First-principles data

Within a mean-field microkinetic model on optB88-vdW//rev-vdW-DF2 (worse than guessing on published processes), thermal ALD of IrAl on Al/Ir-terminated IrAl(110) from Ir(C2H4)2Cp, then Al(CH3)3, then H2 (doses: 10 Pa for 2 s then 100 Pa for 10 s then 100 Pa for 10 s, with 5 s purges) (remark: this model missed its lab check; the model has no sink for the precursor's carbon, so any that stays limits growth; self-limited growth, with solid C favoured) is found to have a net Al growth per cycle (300 °C) of 2.6 atoms/nm² and a net Ir growth per cycle (300 °C) of 2.6 atoms/nm².

gaseous Fe(NO)2 (name: dinitrosyliron) was studied in PBE0-D3(BJ)//ωB97X-D3(BJ) (remark: not checked against measurements; a species has a lower electronic state than the one used; the ion may have a lower form), where its adiabatic electron affinity equals 0.96 eV and its anion vertical detachment energy equals 1.80 eV.